ZrRe4Ge2 (P42/mnm) by DFT-r2SCAN → K0 260 GPa